Simulation summary

r2SCAN+rVV10 gives Sc2CH2 (space group P-3m1) (+1% biaxial strain in the (0001) plane) a density of states within about 0.2 eV of the Fermi energy of 0.120 states/eV per atom, a ΔE vs. the undeformed cell of 1.959 meV per atom and a mean in-plane stress (negative in compression) of 2.877 GPa.

PBEsol predicts that orthorhombic V-Pd compound VPd (space group Pmma) has a density of states within about 0.2 eV of the Fermi energy of 1.220 states/eV per atom and an average band velocity magnitude at E_F of 2.741 10⁵ m/s.

vdW-DF3-opt2 gives rhombohedral InGa4P4Sb (space group R3m) (on the lattice of InGa4As4Sb) a density of states within about 0.2 eV of the Fermi energy of 0.109 states/eV per atom.

PBEsol predicts that tetragonal W-Mo-Pt compound W2MoPt (space group P4/mmm) has a density of states within about 0.2 eV of the Fermi energy of 0.766 states/eV per atom, an average band velocity magnitude at E_F of 6.294 10⁵ m/s, a polycrystalline shear modulus in the Voigt-Reuss-Hill approximation of 129.5 GPa, an E_VRH of 341.4 GPa, an elastic constant C11 of 406.2 GPa and an elastic constant C12 of 267.8 GPa.

PBEsol gives CuNiGaAl (space group P4mm) a density of states within about 0.2 eV of the Fermi energy of 0.238 states/eV per atom, an average band velocity magnitude at E_F of 8.641 10⁵ m/s, a polycrystalline shear modulus in the Voigt-Reuss-Hill approximation of 50.94 GPa, an E_VRH of 137.2 GPa, an elastic constant C11 of 181.4 GPa and an elastic constant C12 of 133.4 GPa.

HSE06 predicts that NaCl-type indium monotelluride (-2.4% biaxial strain in the (111) plane) (remark: doubtful: the k-mesh, or the interpolation on it, may be too coarse) has a density of states within about 0.2 eV of the Fermi energy of 0.434 states/eV per atom, an average band velocity magnitude at E_F of 10.17 10⁵ m/s and a mean in-plane stress (negative in compression) of -1.194 GPa.

PBEsol gives ScNi4Cu (space group F-43m) (at 6 GPa) a density of states within about 0.2 eV of the Fermi energy of 1.004 states/eV per atom.

SOGGA gives tetragonal Ag-Au-Zn compound AgAu5Zn2 (space group I4/mmm) a density of states within about 0.2 eV of the Fermi energy of 0.328 states/eV per atom.

HSE06 gives rhombohedral Ta-W-Ru compound Ta2W3Ru2 (space group R-3m) a density of states within about 0.2 eV of the Fermi energy of 0.580 states/eV per atom.

LAK predicts that tetragonal hafnium diantimonide (HfSb2) (space group I4/mcm) has a density of states within about 0.2 eV of the Fermi energy of 0.231 states/eV per atom.

LDA gives cubic Ti-Cu compound TiCu3 (space group Pm-3m) (on the lattice of TiPd3) a density of states within about 0.2 eV of the Fermi energy of 1.576 states/eV per atom, an average band velocity magnitude at E_F of 2.193 10⁵ m/s, a spin polarization near the Fermi level of 25.32 % and a largest local magnetic moment (spin contribution) of 0.558 Bohr magnetons.

HISS gives MgTaCo2 (space group P4/mmm) a density of states within about 0.2 eV of the Fermi energy of 0.363 states/eV per atom, a spin polarization near the Fermi level of -14.80 % and a largest local magnetic moment (spin contribution) of 1.719 Bohr magnetons.

LDA gives tetragonal Ti-Rh-Co compound TiRhCo2 (space group I4/mmm) (at 4.5 GPa) a density of states within about 0.2 eV of the Fermi energy of 1.111 states/eV per atom and an average band velocity magnitude at E_F of 2.412 10⁵ m/s.

r2SCAN+rVV10 gives rhombohedral V3IrGeSi3 (space group R3) (on the lattice of Co3IrGeSi3) a density of states within about 0.2 eV of the Fermi energy of 0.668 states/eV per atom.

PBEsol gives orthorhombic W-Cr compound W3Cr (space group Cmmm) a density of states within about 0.2 eV of the Fermi energy of 0.599 states/eV per atom, an average band velocity magnitude at E_F of 5.647 10⁵ m/s, a polycrystalline shear modulus in the Voigt-Reuss-Hill approximation of 146.5 GPa, an E_VRH of 379.1 GPa, a Poisson's ratio ν_H in the Hill approximation of 0.294 and a polycrystalline longitudinal sound velocity of 5.425 km s⁻¹.

SCAN+rVV10 predicts that monoclinic OsTlOCl4 (space group C2/m) has a density of states within about 0.2 eV of the Fermi energy of 0.421 states/eV per atom.